Compound  Symmetry  Method  Result
Na$_{2}$LiTeF  P4/mmm  HSE06+D3  computed minimum direct band gap 3.79 eV; theoretical density 3.82 g cm⁻³; formation energy with respect to competing phases 75 meV/atom
BeTiO3  C2/m  HSE  computed minimum direct band gap 4.08 eV
Ca$_{2}$H$_{3}$Br  R-3m  r2SCAN+rVV10  computed minimum direct band gap 1.53 eV
farringtonite (Mg$_{3}$(PO$_{4}$)$_{2}$)  -  HSE  computed minimum direct band gap 7.15 eV
ThTe$_{2}$  P4/nmm  HSE  computed minimum direct band gap 0.64 eV
Cs$_{2}$LiAlF$_{6}$  P-3m1  r²SCAN  computed minimum direct band gap 8.15 eV
Li2Be2O3  C2/m  r²SCAN  computed minimum direct band gap 6.30 eV
anti-La2O3-type Mg$_{3}$Sb$_{2}$  -  HSE  computed minimum direct band gap 1.83 eV
Cs2Zn10P3Br13  Cm  HSE  computed minimum direct band gap 3.27 eV
Rb$_{2}$AgInF$_{6}$  I4/m  HSE  computed minimum direct band gap 4.08 eV; theoretical density 4.65 g cm⁻³; formation energy with respect to competing phases -20 meV/atom
YSI  Pmmn  r2SCAN+D4  computed minimum direct band gap 3.08 eV
BiPSe$_{2}$S$_{2}$  P-1  HSE  computed minimum direct band gap 2.29 eV
SrHfN$_{2}$  P4/nmm  HSE  computed minimum direct band gap 2.60 eV; computed band gap including spin-orbit coupling 2.52 eV
Zn$_{3}$FeO$_{4}$  I-42m  HSE  computed minimum direct band gap 0.54 eV
TiGe2O6  C2  HSE  computed minimum direct band gap 6.20 eV
Rb$_{2}$KPOS$_{3}$  Cm  HSE  computed minimum direct band gap 4.36 eV